Relaxed structures from a DFT study of atomic H adsorbed on Ni-terminated δ-Ni2Si(100) (axes b < a < c) precovered with 5.7 CO per nm²

They can include metastable forms and reference structures, such as a clean host or a free molecule. Learned potentials proposed many of the starting structures, and made any amorphous part.

A slab (C6HNi48O6Si24), relaxed in rev-vdW-DF2 with the first 32 atoms held:
85
Lattice="10.2355 0 0 -0.551 10.2207 0 0 0 22.5" pbc="T T F"
Ni 0.311 1.679 6
Ni 7.85 4.234 6
Ni 5.154 6.789 6
Ni 2.457 9.344 6
Ni 4.737 0.949 6.646
Ni 2.041 3.504 6.646
Ni 9.58 6.059 6.646
Ni 6.883 8.614 6.646
Si 9.008 0.055 6.872
Si 6.311 2.61 6.872
Si 3.615 5.165 6.872
Si 0.918 7.72 6.872
Si 2.542 1.332 7.232
Si -0.155 3.887 7.232
Si 7.384 6.443 7.232
Si 4.687 8.998 7.232
Ni 8.507 2.226 7.459
Ni 5.81 4.782 7.459
Ni 3.114 7.337 7.459
Ni 0.417 9.892 7.459
Ni 6.777 0.401 8.104
Ni 4.081 2.956 8.104
Ni 1.384 5.511 8.104
Ni 8.923 8.067 8.104
Ni 0.762 2.154 8.508
Ni 8.3 4.709 8.508
Ni 5.604 7.264 8.508
Ni 2.907 9.819 8.508
Ni 9.268 0.329 9.154
Ni 6.571 2.884 9.154
Ni 3.874 5.439 9.154
Ni 1.178 7.994 9.154
Si 4.996 1.231 9.314
Si 2.306 3.777 9.317
Si 9.842 6.338 9.313
Si 7.15 8.893 9.304
Si 8.729 2.483 9.739
Si 6.059 5.035 9.73
Si 3.346 7.565 9.794
Si 0.644 10.139 9.79
Ni 2.785 1.591 9.93
Ni 0.073 4.132 9.891
Ni 7.625 6.696 9.899
Ni 4.94 9.262 9.893
Ni 1.771 5.92 10.567
Ni 9.354 8.504 10.599
Ni 7.258 0.905 10.669
Ni 4.569 3.486 10.675
Ni 0.243 1.712 11.02
Ni 2.504 9.377 11.002
Ni 7.784 4.175 11.082
Ni 5.179 6.717 11.077
Ni 4.712 0.921 11.527
Ni 2.002 3.451 11.53
Ni 9.523 5.997 11.52
Ni 6.837 8.574 11.507
Si 2.509 1.299 12.241
Si 6.239 2.533 12.162
Si -0.18 3.852 12.184
Si 3.541 5.086 12.174
Si 7.35 6.402 12.19
Ni 3.057 7.3 12.214
Si 0.815 7.621 12.206
Si 4.639 8.944 12.183
Si 8.382 10.186 12.162
Ni 0.392 9.854 12.265
Ni 8.495 2.204 12.596
Ni 5.797 4.761 12.644
Ni 6.694 0.303 12.998
Ni 4.008 2.873 13.008
Ni 1.339 5.454 12.961
Ni 8.847 8.006 12.973
H 1.681 0.45 13.451
C 8.701 2.413 14.34
C 6.025 4.99 14.386
C 6.485 0.088 14.745
C 1.27 5.367 14.727
C 8.762 7.929 14.739
C 3.813 2.648 14.752
O 8.823 2.553 15.476
O 6.167 5.123 15.52
O 3.663 2.486 15.88
O 1.222 5.309 15.874
O 8.702 7.884 15.886
O 5.786 10.164 15.875

A slab (C6HNi48O6Si24), relaxed in rev-vdW-DF2 with the first 32 atoms held:
85
Lattice="10.2355 0 0 -0.551 10.2207 0 0 0 22.5" pbc="T T F"
Ni 0.311 1.679 6
Ni 7.85 4.234 6
Ni 5.154 6.789 6
Ni 2.457 9.344 6
Ni 4.737 0.949 6.646
Ni 2.041 3.504 6.646
Ni 9.58 6.059 6.646
Ni 6.883 8.614 6.646
Si 9.008 0.055 6.872
Si 6.311 2.61 6.872
Si 3.615 5.165 6.872
Si 0.918 7.72 6.872
Si 2.542 1.332 7.232
Si -0.155 3.887 7.232
Si 7.384 6.443 7.232
Si 4.687 8.998 7.232
Ni 8.507 2.226 7.459
Ni 5.81 4.782 7.459
Ni 3.114 7.337 7.459
Ni 0.417 9.892 7.459
Ni 6.777 0.401 8.104
Ni 4.081 2.956 8.104
Ni 1.384 5.511 8.104
Ni 8.923 8.067 8.104
Ni 0.762 2.154 8.508
Ni 8.3 4.709 8.508
Ni 5.604 7.264 8.508
Ni 2.907 9.819 8.508
Ni 9.268 0.329 9.154
Ni 6.571 2.884 9.154
Ni 3.874 5.439 9.154
Ni 1.178 7.994 9.154
Si 5.002 1.223 9.301
Si 2.302 3.777 9.299
Si 9.841 6.336 9.297
Si 7.146 8.896 9.297
Si 8.752 2.475 9.727
Si 0.652 10.153 9.739
Si 6.051 5.023 9.791
Si 3.344 7.588 9.774
Ni 2.773 1.577 9.898
Ni 0.083 4.136 9.878
Ni 7.636 6.709 9.901
Ni 4.939 9.262 9.903
Ni 4.485 3.366 10.553
Ni 1.801 5.937 10.583
Ni 7.261 0.924 10.672
Ni 9.386 8.588 10.652
Ni 0.256 1.632 11.077
Ni 7.897 4.177 11.07
Ni 5.145 6.814 11.074
Ni 2.395 9.331 11.081
Ni 4.696 0.898 11.507
Ni 1.992 3.468 11.516
Ni 9.561 6.027 11.511
Ni 6.852 8.59 11.502
Si 3.569 5.069 12.071
Si 0.832 7.68 12.073
Si 2.508 1.312 12.189
Si 6.238 2.515 12.163
Si -0.174 3.855 12.159
Ni 5.795 4.729 12.225
Si 7.35 6.393 12.184
Si 4.615 8.941 12.191
Si 8.374 10.203 12.156
Ni 3.045 7.262 12.337
Ni 8.502 2.218 12.637
Ni 0.391 9.894 12.607
Ni 4.04 2.91 12.944
Ni 6.682 0.297 12.993
Ni 8.839 7.983 12.986
Ni 1.339 5.477 13.058
H 2.408 6.599 13.661
C 8.679 2.35 14.395
C 0.616 10.089 14.353
C 6.453 0.063 14.735
C 3.998 2.868 14.712
C 0.925 5.035 14.724
C 8.637 7.777 14.734
O 8.785 2.406 15.539
O 0.754 10.219 15.488
O 0.678 4.768 15.813
O 3.973 2.839 15.861
O 8.494 7.635 15.866
O 5.737 10.122 15.861

A slab (C6HNi48O6Si24), relaxed in rev-vdW-DF2 with the first 32 atoms held:
85
Lattice="10.2355 0 0 -0.551 10.2207 0 0 0 22.5" pbc="T T F"
Ni 0.311 1.679 6
Ni 7.85 4.234 6
Ni 5.154 6.789 6
Ni 2.457 9.344 6
Ni 4.737 0.949 6.646
Ni 2.041 3.504 6.646
Ni 9.58 6.059 6.646
Ni 6.883 8.614 6.646
Si 9.008 0.055 6.872
Si 6.311 2.61 6.872
Si 3.615 5.165 6.872
Si 0.918 7.72 6.872
Si 2.542 1.332 7.232
Si -0.155 3.887 7.232
Si 7.384 6.443 7.232
Si 4.687 8.998 7.232
Ni 8.507 2.226 7.459
Ni 5.81 4.782 7.459
Ni 3.114 7.337 7.459
Ni 0.417 9.892 7.459
Ni 6.777 0.401 8.104
Ni 4.081 2.956 8.104
Ni 1.384 5.511 8.104
Ni 8.923 8.067 8.104
Ni 0.762 2.154 8.508
Ni 8.3 4.709 8.508
Ni 5.604 7.264 8.508
Ni 2.907 9.819 8.508
Ni 9.268 0.329 9.154
Ni 6.571 2.884 9.154
Ni 3.874 5.439 9.154
Ni 1.178 7.994 9.154
Si 4.999 1.224 9.303
Si 2.304 3.782 9.311
Si 9.841 6.335 9.28
Si 7.147 8.892 9.311
Si 3.353 7.595 9.724
Si 0.662 10.145 9.724
Si 8.738 2.46 9.797
Si 6.031 5.025 9.797
Ni 2.775 1.58 9.897
Ni 0.09 4.158 9.9
Ni 7.641 6.702 9.9
Ni 4.922 9.244 9.897
Ni 7.171 0.822 10.569
Ni 4.48 3.372 10.569
Ni 1.9 6.002 10.669
Ni 9.385 8.608 10.669
Ni 2.44 9.327 11.047
Ni 0.34 1.607 11.07
Ni 7.865 4.25 11.062
Ni 5.081 6.813 11.07
Ni 4.699 0.909 11.51
Ni 1.99 3.475 11.522
Ni 9.564 6.042 11.516
Ni 6.857 8.562 11.522
Si 0.923 7.726 11.958
Si 2.524 1.306 12.19
Ni 8.465 2.163 12.248
Si 6.231 2.526 12.187
Si -0.204 3.8 12.168
Ni 5.749 4.737 12.248
Si 3.51 5.084 12.189
Si 7.3 6.389 12.168
Si 4.661 8.978 12.19
Si 8.382 10.167 12.189
Ni 3.096 7.333 12.621
Ni 0.414 9.875 12.62
Ni 6.727 0.347 12.961
Ni 4.03 2.903 12.961
Ni 1.211 5.463 13.034
Ni 8.885 7.891 13.034
H 9.881 6.377 13.133
C 3.273 7.602 14.364
C 0.671 10.071 14.364
C 6.627 0.296 14.725
C 3.99 2.805 14.726
C 1.311 5.092 14.769
C 8.513 7.971 14.77
O 3.378 7.779 15.496
O 0.841 10.188 15.496
O 6.55 0.276 15.872
O 3.98 2.731 15.873
O 1.354 4.836 15.888
O 8.258 8 15.889

A slab (C6HNi48O6Si24), relaxed in rev-vdW-DF2 with the first 32 atoms held:
85
Lattice="10.2355 0 0 -0.551 10.2207 0 0 0 22.5" pbc="T T F"
Ni 0.311 1.679 6
Ni 7.85 4.234 6
Ni 5.154 6.789 6
Ni 2.457 9.344 6
Ni 4.737 0.949 6.646
Ni 2.041 3.504 6.646
Ni 9.58 6.059 6.646
Ni 6.883 8.614 6.646
Si 9.008 0.055 6.872
Si 6.311 2.61 6.872
Si 3.615 5.165 6.872
Si 0.918 7.72 6.872
Si 2.542 1.332 7.232
Si -0.155 3.887 7.232
Si 7.384 6.443 7.232
Si 4.687 8.998 7.232
Ni 8.507 2.226 7.459
Ni 5.81 4.782 7.459
Ni 3.114 7.337 7.459
Ni 0.417 9.892 7.459
Ni 6.777 0.401 8.104
Ni 4.081 2.956 8.104
Ni 1.384 5.511 8.104
Ni 8.923 8.067 8.104
Ni 0.762 2.154 8.508
Ni 8.3 4.709 8.508
Ni 5.604 7.264 8.508
Ni 2.907 9.819 8.508
Ni 9.268 0.329 9.154
Ni 6.571 2.884 9.154
Ni 3.874 5.439 9.154
Ni 1.178 7.994 9.154
Si 4.999 1.223 9.302
Si 2.305 3.786 9.333
Si 9.846 6.333 9.311
Si 7.145 8.894 9.303
Si 6.061 5.05 9.713
Si 0.669 10.16 9.717
Si 8.725 2.455 9.797
Si 3.337 7.57 9.794
Ni 2.797 1.618 9.916
Ni 0.074 4.12 9.908
Ni 7.648 6.717 9.903
Ni 4.911 9.232 9.9
Ni 7.169 0.817 10.565
Ni 1.78 5.936 10.569
Ni 4.582 3.475 10.67
Ni 9.408 8.594 10.668
Ni 0.337 1.611 11.062
Ni 7.775 4.264 11.058
Ni 5.193 6.731 11.068
Ni 2.395 9.371 11.062
Ni 4.71 0.903 11.509
Ni 9.558 6.018 11.53
Ni 6.845 8.589 11.509
Ni 1.989 3.482 11.576
Si 3.595 5.115 12.087
Si 0.843 7.656 12.119
Si 2.515 1.276 12.18
Ni 8.468 2.189 12.222
Si 6.238 2.532 12.156
Si 9.979 3.864 12.194
Si 7.351 6.412 12.179
Ni 3.086 7.316 12.218
Si 4.661 8.967 12.22
Si 8.392 10.199 12.176
Ni 5.813 4.767 12.652
Ni 0.411 9.872 12.662
Ni 6.741 0.362 12.961
Ni 4.017 2.854 12.999
Ni 1.39 5.492 13.018
Ni 8.831 7.983 12.995
H 1.354 3.854 13.125
C 6.01 4.977 14.401
C 0.633 10.068 14.41
C 6.693 0.333 14.729
C 3.817 2.659 14.75
C 1.463 5.91 14.742
C 8.619 7.773 14.74
O 6.131 5.104 15.538
O 0.768 10.183 15.546
O 6.666 0.32 15.878
O 3.69 2.516 15.883
O 1.528 6.202 15.851
O 8.467 7.632 15.871

A slab (C6HNi48O6Si24), relaxed in rev-vdW-DF2 with the first 32 atoms held:
85
Lattice="10.2355 0 0 -0.551 10.2207 0 0 0 22.5" pbc="T T F"
Ni 0.311 1.679 6
Ni 7.85 4.234 6
Ni 5.154 6.789 6
Ni 2.457 9.344 6
Ni 4.737 0.949 6.646
Ni 2.041 3.504 6.646
Ni 9.58 6.059 6.646
Ni 6.883 8.614 6.646
Si 9.008 0.055 6.872
Si 6.311 2.61 6.872
Si 3.615 5.165 6.872
Si 0.918 7.72 6.872
Si 2.542 1.332 7.232
Si -0.155 3.887 7.232
Si 7.384 6.443 7.232
Si 4.687 8.998 7.232
Ni 8.507 2.226 7.459
Ni 5.81 4.782 7.459
Ni 3.114 7.337 7.459
Ni 0.417 9.892 7.459
Ni 6.777 0.401 8.104
Ni 4.081 2.956 8.104
Ni 1.384 5.511 8.104
Ni 8.923 8.067 8.104
Ni 0.762 2.154 8.508
Ni 8.3 4.709 8.508
Ni 5.604 7.264 8.508
Ni 2.907 9.819 8.508
Ni 9.268 0.329 9.154
Ni 6.571 2.884 9.154
Ni 3.874 5.439 9.154
Ni 1.178 7.994 9.154
Si 4.995 1.23 9.307
Si 2.308 3.776 9.306
Si 9.838 6.335 9.289
Si 7.144 8.887 9.289
Si 8.756 2.498 9.726
Si 3.371 7.6 9.726
Si 6.027 5.01 9.792
Si 0.639 10.126 9.793
Ni 2.761 1.564 9.906
Ni 0.108 4.162 9.897
Ni 7.61 6.681 9.901
Ni 4.948 9.275 9.897
Ni 4.469 3.366 10.565
Ni 9.326 8.492 10.571
Ni 7.241 0.939 10.652
Ni 1.896 6.004 10.652
Ni 0.249 1.69 11.074
Ni 7.891 4.196 11.072
Ni 5.113 6.828 11.072
Ni 2.472 9.282 11.074
Ni 4.689 0.911 11.516
Ni 2.005 3.454 11.515
Ni 9.548 6.056 11.501
Ni 6.881 8.582 11.5
Si 8.928 0.018 12.053
Si 0.885 7.638 12.054
Si 2.5 1.289 12.224
Si 6.232 2.529 12.174
Si -0.198 3.857 12.17
Ni 5.777 4.745 12.205
Si 3.539 5.082 12.172
Si 7.349 6.406 12.212
Si 4.659 8.953 12.17
Ni 0.373 9.845 12.265
Ni 8.486 2.22 12.64
Ni 3.109 7.315 12.64
Ni 6.698 0.303 12.98
Ni 4.037 2.911 12.961
Ni 1.291 5.426 12.98
Ni 8.919 8.063 13.065
H 7.92 7 13.706
C 8.725 2.39 14.389
C 3.266 7.561 14.389
C 9.544 8.723 14.589
C 6.525 0.061 14.724
C 3.995 2.869 14.729
C 1.052 5.245 14.724
O 8.873 2.487 15.526
O 3.352 7.713 15.526
O -0.325 9.11 15.608
O 3.973 2.85 15.878
O 0.887 5.119 15.855
O 5.851 10.118 15.856

A slab (C6Ni48O6Si24), relaxed in rev-vdW-DF2 with the first 32 atoms held:
84
Lattice="10.2355 0 0 -0.551 10.2207 0 0 0 22.5" pbc="T T F"
Ni 0.311 1.679 6
Ni 7.85 4.234 6
Ni 5.154 6.789 6
Ni 2.457 9.344 6
Ni 4.737 0.949 6.646
Ni 2.041 3.504 6.646
Ni 9.58 6.059 6.646
Ni 6.883 8.614 6.646
Si 9.008 0.055 6.872
Si 6.311 2.61 6.872
Si 3.615 5.165 6.872
Si 0.918 7.72 6.872
Si 2.542 1.332 7.232
Si -0.155 3.887 7.232
Si 7.384 6.443 7.232
Si 4.687 8.998 7.232
Ni 8.507 2.226 7.459
Ni 5.81 4.782 7.459
Ni 3.114 7.337 7.459
Ni 0.417 9.892 7.459
Ni 6.777 0.401 8.104
Ni 4.081 2.956 8.104
Ni 1.384 5.511 8.104
Ni 8.923 8.067 8.104
Ni 0.762 2.154 8.508
Ni 8.3 4.709 8.508
Ni 5.604 7.264 8.508
Ni 2.907 9.819 8.508
Ni 9.268 0.329 9.154
Ni 6.571 2.884 9.154
Ni 3.874 5.439 9.154
Ni 1.178 7.994 9.154
Si 5.003 1.229 9.293
Si 2.303 3.783 9.299
Si 9.839 6.333 9.307
Si 7.147 8.891 9.298
Si 8.739 2.481 9.735
Si 6.053 5.027 9.735
Si 3.345 7.572 9.797
Si 0.641 10.134 9.795
Ni 2.792 1.597 9.892
Ni 0.073 4.13 9.895
Ni 7.613 6.683 9.896
Ni 4.937 9.262 9.893
Ni 1.767 5.937 10.564
Ni 9.326 8.472 10.564
Ni 7.271 0.907 10.671
Ni 4.561 3.477 10.673
Ni 0.245 1.695 11.073
Ni 7.787 4.163 11.081
Ni 5.174 6.717 11.079
Ni 2.49 9.379 11.055
Ni 4.717 0.93 11.495
Ni 2.002 3.461 11.501
Ni 9.516 5.994 11.514
Ni 6.837 8.576 11.5
Si 2.484 1.288 12.175
Si 6.236 2.528 12.16
Si -0.195 3.851 12.187
Si 3.537 5.081 12.166
Si 7.346 6.401 12.187
Ni 3.06 7.296 12.234
Si 0.817 7.615 12.182
Si 4.645 8.94 12.178
Ni 0.379 9.837 12.232
Si 8.377 10.191 12.16
Ni 8.487 2.205 12.63
Ni 5.794 4.754 12.636
Ni 6.678 0.304 12.993
Ni 3.984 2.854 12.994
Ni 1.334 5.445 12.952
Ni 8.854 8.013 12.95
C 8.72 2.407 14.375
C 6.046 4.913 14.382
C 6.448 0.113 14.74
C 3.753 2.628 14.736
C 1.277 5.386 14.719
C 8.76 7.937 14.715
O 8.871 2.526 15.509
O 6.224 4.987 15.517
O 3.585 2.477 15.864
O 1.241 5.35 15.867
O 8.689 7.888 15.861
O 5.734 10.206 15.871
